{"formula": "NbMnRh6", "sg": "P4/mmm, no. 123", "case": "substitutional Hf on the Nb site (Hf_Nb), 1 in every 4 substituted", "xc": "DFT (r2SCAN)", "density of states within about 0.4 eV of the Fermi level [states/eV per atom]": 0.908, "spin polarisation near the Fermi level [%]": 13.73, "net spin moment of the cell [μB]": 14.8, "largest spin moment on one atom [μB]": 3.948}
{"formula": "Ba2Ga3Si", "sg": "P-6m2, no. 187", "case": "neutral Ba self-interstitial (Ba_i), supercell size: 24 atoms", "xc": "M06-SX", "density of states within about 0.4 eV of the Fermi level [states/eV per atom]": 0.320}
{"formula": "Mg14ZnGa", "sg": "P-6m2", "case": "neutral Zn-on-Mg antisite (next to 1 Ga, 10 Mg and 1 Zn), 48-atom cell", "xc": "DFT (PBEsol)", "density of states within about 0.4 eV of the Fermi level [states/eV per atom]": 0.376}
{"formula": "NaCl-type indium(III) phosphide", "case": "substitutional Ta on the In site (Ta_In), 1 in every 16 substituted", "xc": "DFT (PBEsol)", "density of states within about 0.4 eV of the Fermi level [states/eV per atom]": 0.419}
{"formula": "TaAu4", "sg": "I4/mmm, no. 139", "case": "substitutional Nb on the Ta site (Nb_Ta), 1 in every 5 substituted", "xc": "hybrid DFT (HSE06)", "density of states within about 0.4 eV of the Fermi level [states/eV per atom]": 0.368}
{"formula": "Ti2Ta2Co", "sg": "I4/mmm, no. 139", "xc": "DFT (PBEsol)", "density of states within about 0.4 eV of the Fermi level [states/eV per atom]": 1.144, "spin polarisation near the Fermi level [%]": -1.37, "largest spin moment on one atom [μB]": 0.404}
{"formula": "As10Te3", "sg": "R-3m, no. 166", "xc": "optB88-vdW", "density of states within about 0.4 eV of the Fermi level [states/eV per atom]": 0.170}
{"formula": "MoMnIr2", "sg": "P4/mmm, no. 123", "case": "neutral Mo vacancy defect (Vac_Mo), supercell size: 32 atoms", "xc": "BEEF-vdW", "remark": "doubtful", "density of states within about 0.4 eV of the Fermi level [states/eV per atom]": 0.741, "spin polarisation near the Fermi level [%]": -16.97, "net spin moment of the cell [μB]": 12.39, "largest spin moment on one atom [μB]": 2.333}